Calculated properties

Formula & System & Functional & Remark & IR intensity per cell from the dynamic dipole normal to the surface [km/mol] \\
\hline
SiO$_2$(101) (α-cristobalite, 4.9 single silanols/nm²) & band of the O-H stretch of hydrogen-bonded OH bonded to Si (one mode per cell) at the reacting site after the step O-HfCl3* + iPrOH → O-HfCl2(OiPr)* + HCl (earlier: HfCl4 binds at O-H and loses Cl as HCl), 1.6 nm² cell & PBEsol & not checked against measurements; another conformer than in r2SCAN+rVV10; the product may have lower forms & 160 \\